Calculations on HSbS2 (space group C2/m) (+2.4% biaxial strain in the (010) plane, other dimensions held) with rVV10 (remark: without LO-TO splitting) yield a top optical phonon of 2499 cm-1.

Calculations on ordered Cd0.5Mg0.5Te (space group P4/mmm, No. 123) with DFT-PBEsol yield a lowest optical phonon at the zone centre (negative if imaginary) of 31.49 cm⁻¹.